Within r2SCAN+rVV10+SOC, the (100) face of barium chromate (BaCrO4) [Pnma] (9.0 Å slab) is found to have an E_vac − E_VBM of 6.0 eV.
Within r2SCAN meta-GGA, a (100)-oriented SrCaSb surface [I4/mmm] (4.8 Å slab) is found to have an E_vac − E_VBM of 2.6 eV.
The (10-10) surface of SiSn [P-3m1] (14.7 Å film, hydrogen-capped) was studied in HSE06 hybrid DFT, where its E_vac − E_VBM equals 4.7 eV.
A two-dimensional structure of chromium selenide bromide (CrSeBr) [P3m1] (2-layer) was studied in HSEsol (remark: doubtful), where its E_vac − E_VBM equals 5.9 eV.
a (100)-oriented CdHg4S2Se3 surface [Imm2] (8.5 Å slab) was studied in DFT (PBEsol), where its E_vac − E_VBM equals 5.4 eV.
Within LAK, a (11-20)-oriented InBiSe2 surface [R3m] (8.4 Å slab) is found to have an E_vac − E_VBM of 4.8 eV.
Within r2SCAN meta-GGA, a (11-20)-oriented InAl3BAs5 surface [R3m] (7.9 Å slab) is found to have an E_vac − E_VBM of 5.3 eV.
Within OFR2, a (110) slab of Tl5BiTe4 (~9 Å thick, indexed on the ordered crystal's axes, outermost Tl replaced by In) is found to have an E_vac − E_VBM of 4.4 eV.
Within HSE06 hybrid DFT, a (101)-oriented VMoTaO6 surface [P-42_1m] (8.3 Å slab) is found to have an E_vac − E_VBM of 5.2 eV.
The (11-20) face of scandium antimonide (ScSb) [P6_3/mmc] (4.1 Å slab) was studied in r2SCAN meta-GGA, where its E_vac − E_VBM equals 5.8 eV.
a (110)-oriented ordered Sn0.2Ge0.8 surface [I4_1/a] (H-terminated 9.8 Å slab) was studied in DFT (PBEsol), where its E_vac − E_VBM equals 4.6 eV.
a (11-20)-oriented KLaSSe surface [R3m] (4.3 Å slab) was studied in r2SCAN meta-GGA, where its E_vac − E_VBM equals 5.0 eV.